DFT results

formula	system	theory	remark	result
amorphous Si₃₆O₇₅H₆ cell representing SiO₂ with one OH per six silicon atoms	reaction Si-OH + NH3 → Si-NH2 + H2O of one molecule with one Si-OH bond, at one 1.61 Å bond picked for a low transition state, with the attacked Si bonded to 4 O, and the leaving O to 1 H and 1 Si at an angle of 125° to the bond, before the molecule comes	r²SCAN+rVV10	the glass is a bond-switching model	Bader charge on the attacked Si atom 3.26 e; partial charge (Bader) on the leaving O -1.48 e
hydrogenated amorphous silicon carbon nitride (SiCN:H) with 39 at.% H (model composition Si₃₆N₂₂C₂₈H₅₄)	reaction Si-CH3 + NH3 → Si-NH2 + CH4 of one molecule with one Si-CH3 bond, saddle-point configuration for a single 1.86 Å bond chosen for a low saddle-point energy, nearest neighbours 2 N and 2 C for the attacked Si, 3 H and 1 Si for the leaving C, angles to the bond at the latter 110°, 111° and 112°	r²SCAN+rVV10	the glass is a bond-switching model	Bader charge on the attacked Si atom 2.97 e; partial charge (Bader) on the leaving C -0.54 e; QTAIM charge of the molecule's N atom -1.50 e; QTAIM charge of the transferred H atom 0.45 e
amorphous SiBCN containing 8 atomic percent hydrogen (modeled as Si₂₈B₂₄N₅₄C₈H₁₀)	reaction Si-C + NH3 → Si-NH2 + H-C of one molecule with one Si-C bond, pristine host without the molecule, one typical scissile bond (1.88 Å), target Si bearing 3 N and 1 C, leaving-group C attached to 1 B and 3 Si at 77°, 99° and 115° to the scissile bond	r²SCAN+rVV10	the glass is a bond-switching model	Bader charge on the attacked Si atom 3.05 e; partial charge (Bader) on the leaving C -2.64 e
amorphous Zn2SiO4	reaction Si-O + H2O → Si-OH + H-O of one molecule with one Si-O bond, at one 1.65 Å bond picked as typical, with the attacked Si bonded to 4 O, and the leaving O to 1 Si and 2 Zn at angles of 117° and 134° to the bond, with the molecule beside it, before it reacts	r²SCAN+rVV10	a learned potential made the glass; other bonds change too	Bader charge on the attacked Si atom 3.22 e; partial charge (Bader) on the leaving O -1.47 e; QTAIM charge of the molecule's O atom -1.32 e; QTAIM charge of the transferred H atom 0.68 e
phosphosilicate glass with one P to eight Si (modelled as Si32P4O74)	reaction Si-O + HF → Si-F + H-O of one molecule with one Si-O bond, at one 1.6 Å bond picked as typical, with the attacked Si bonded to 4 O, and the leaving O to 2 Si at an angle of 156° to the bond, before the molecule comes	r²SCAN+rVV10	the glass is a bond-switching model	Bader charge on the attacked Si atom 3.28 e; partial charge (Bader) on the leaving O -1.64 e
amorphous hydrogenated silicon carbide (a-SiC:H) containing 42 at.% hydrogen (Si₄₀C₄₄H₆₀ model)	reaction Si-C + H2 → Si-H + H-C of one molecule with one Si-C bond, at one 2.1 Å bond picked for a low product, with the attacked Si bonded to 4 C, and the leaving C to 4 Si at angles of 98°, 109° and 128° to the bond, in the product	r²SCAN+rVV10	the glass is a bond-switching model	Bader charge on the attacked Si atom 2.69 e; partial charge (Bader) on the leaving C -2.08 e; AIM charge on the attacking hydrogen atom from the reactant molecule -0.67 e; QTAIM charge of the transferred H atom 0.00 e
amorphous Si4O5N2	reaction Si-O + H2O → Si-OH + H-O of one molecule with one Si-O bond, at one 1.67 Å bond picked for a low product, with the attacked Si bonded to 3 O and 1 N, and the leaving O to 2 Si at an angle of 91° to the bond, at the transition state	r²SCAN+rVV10	a learned potential made the glass; the highest of 3 saddles	Bader charge on the attacked Si atom 3.21 e; partial charge (Bader) on the leaving O -1.55 e; QTAIM charge of the molecule's O atom -1.42 e; QTAIM charge of the transferred H atom 0.70 e
amorphous Si₄₄N₆₂H₂₆ (a model of SiN:H at 20 at.% H concentration)	reaction Si-N + H2O → Si-OH + H-N of one molecule with one Si-N bond, single representative site, initially r(Si–N) = 1.71 Å, 4 N on the attacked Si, 3 Si on the leaving N, angles to the bond 111°/131°, transition state	r²SCAN+rVV10	the glass is a bond-switching model; other bonds change too; the attacked bond doesn't fully break	Bader charge on the attacked Si atom 3.07 e; partial charge (Bader) on the leaving N -2.20 e; QTAIM charge of the molecule's O atom -1.42 e; QTAIM charge of the transferred H atom 0.54 e
densified amorphous SiO2	reaction Si-O + H2O → Si-OH + H-O of one molecule with one Si-O bond, at one 1.64 Å bond picked for a low product, with the attacked Si bonded to 4 O, and the leaving O to 2 Si at an angle of 123° to the bond, in the product	r²SCAN+rVV10	the glass is a bond-switching model	Bader charge on the attacked Si atom 3.26 e; partial charge (Bader) on the leaving O -1.48 e; QTAIM charge of the molecule's O atom -1.47 e; QTAIM charge of the transferred H atom 0.67 e
carbon-doped oxide (SiCOH) with two CH3 for every three Si (amorphous Si₂₇C₁₈O₄₅H₅₄ model)	reaction Si-CH3 + H2 → Si-H + CH4 of one molecule with one Si-CH3 bond, pre-reaction complex at one representative 1.83 Å Si–C bond, attacked Si coordinated by 3 O and 1 C, leaving C by 3 H and 1 Si at 109°, 110° and 113° to that bond	r²SCAN+rVV10	the glass is a bond-switching model	Bader charge on the attacked Si atom 3.15 e; partial charge (Bader) on the leaving C -0.74 e; AIM charge on the attacking hydrogen atom from the reactant molecule -0.02 e; QTAIM charge of the transferred H atom 0.02 e
amorphous SiO_x (x = 1.75) in a supercell of composition Si₄₀O₇₀	reaction Si-O + H2O → Si-OH + H-O of one molecule with one Si-O bond, one typical site, d(Si–O) = 1.63 Å, ∠Si–O–Si = 139°, attacked Si coordination 4 O, leaving O coordination 2 Si, molecule not yet present	r²SCAN+rVV10	the glass is a bond-switching model	Bader charge on the attacked Si atom 3.26 e; partial charge (Bader) on the leaving O -1.64 e
H-free amorphous silicon oxycarbide with 9 at.% C (Si₄₂C₁₀O₆₄ model)	reaction Si-O + NH3 → Si-NH2 + H-O of one molecule with one Si-O bond, one typical site, d(Si–O) = 1.61 Å, ∠Si–O–Si = 129°, attacked Si coordination 4 O, leaving O coordination 2 Si, molecule not yet present	r²SCAN+rVV10	the glass is a bond-switching model	Bader charge on the attacked Si atom 3.27 e; partial charge (Bader) on the leaving O -1.63 e
Si₂N₂O glass	reaction Si-O + HCl → Si-Cl + H-O of one molecule with one Si-O bond, one representative Si–O–Si bridge (angle 145°, bond to be broken 1.6 Å), attacked Si linked to 3 O and 1 N, leaving O to 2 Si, molecule alongside but not yet reacted	r²SCAN+rVV10	a learned potential made the glass	Bader charge on the attacked Si atom 3.22 e; partial charge (Bader) on the leaving O -1.65 e; QTAIM charge of the molecule's Cl atom -0.39 e; QTAIM charge of the transferred H atom 0.33 e
OSG (SiCOH) with one methyl group per Si atom (modeled as Si₂₂C₂₂O₃₃H₆₆)	reaction Si-CH3 + HF → Si-F + CH4 of one molecule with one Si-CH3 bond, at one 1.85 Å bond picked for a low product, with the attacked Si bonded to 3 O and 1 C, and the leaving C to 3 H and 1 Si at angles of 110°, 110° and 113° to the bond, before the molecule comes	r²SCAN+rVV10	the glass is a bond-switching model	Bader charge on the attacked Si atom 3.15 e; partial charge (Bader) on the leaving C -0.75 e
hydrogenated amorphous silicon carbon nitride (SiCN:H) with 21 at.% H (model composition Si₄₆N₃₂C₂₆H₂₈)	reaction Si-C + HF → Si-F + H-C of one molecule with one Si-C bond, at one 1.91 Å bond picked for a low product, with the attacked Si bonded to 2 N and 2 C, and the leaving C to 1 H and 3 Si at angles of 84°, 114° and 122° to the bond, before the molecule comes	r²SCAN+rVV10	the glass is a bond-switching model	Bader charge on the attacked Si atom 2.94 e; partial charge (Bader) on the leaving C -2.09 e
Si₃N₄ glass	reaction Si-N + H2 → Si-H + H-N of one molecule with one Si-N bond, in the transition state of attack at Si bonded to 4 N, leaving N bonded to 3 Si at 108° and 123° to the reacting bond, a single 1.79 Å bond selected for low TS energy	r²SCAN+rVV10	a learned potential made the glass; other bonds change too	Bader charge on the attacked Si atom 3.01 e; partial charge (Bader) on the leaving N -2.12 e; AIM charge on the attacking hydrogen atom from the reactant molecule -0.48 e; QTAIM charge of the transferred H atom 0.31 e
carbon-bridged OSG (SiCOH) with bridging CH₂:O = 1:3 (model Si₃₂C₁₆O₄₈H₃₂)	reaction Si-O + HBr → Si-Br + H-O of one molecule with one Si-O bond, in the product state for one 1.63 Å bond selected for its low-energy transition state, attacked Si coordinated to 3 O and 1 C, leaving O to 2 Si at 130° to that bond	r²SCAN+rVV10	the glass is a bond-switching model; the attacked bond doesn't fully break	Bader charge on the attacked Si atom 3.02 e; partial charge (Bader) on the leaving O -1.54 e; QTAIM charge of the molecule's Br atom -0.68 e; QTAIM charge of the transferred H atom 0.68 e
amorphous SiO_x (x = 1.5) in a supercell of composition Si₄₄O₆₆	reaction Si-Si + HF → Si-F + H-Si of one molecule with one Si-Si bond, at one 2.42 Å bond picked for a low transition state, with the attacked Si bonded to 2 O and 2 Si, and the leaving Si to 2 O and 2 Si at angles of 101°, 105° and 125° to the bond, with the molecule beside it, before it reacts	r²SCAN+rVV10	the glass is a bond-switching model	Bader charge on the attacked Si atom 1.68 e; partial charge (Bader) on the leaving Si 1.65 e; QTAIM charge of the molecule's F atom -0.80 e; QTAIM charge of the transferred H atom 0.76 e
organosilica glass (SiCOH) with Si:CH3 = 3:1 (model composition Si₃₀C₁₀O₅₅H₃₀)	reaction Si-O + HCl → Si-Cl + H-O of one molecule with one Si-O bond, at one 1.63 Å bond picked for a low product, with the attacked Si bonded to 3 O and 1 C, and the leaving O to 2 Si at an angle of 151° to the bond, with the molecule beside it, before it reacts	r²SCAN+rVV10	the glass is a bond-switching model	Bader charge on the attacked Si atom 3.14 e; partial charge (Bader) on the leaving O -1.64 e; QTAIM charge of the molecule's Cl atom -0.38 e; QTAIM charge of the transferred H atom 0.37 e